{"formula": "aluminum diffusion along the Σ11 (113)[1-10] symmetric tilt grain boundary in face-centered cubic rhodium", "xc": "RPBE", "remark": "the same calculation in r2SCAN missed its lab check", "E_seg relative to the most stable bulk Rh site (negative = bound) [eV]": -0.10}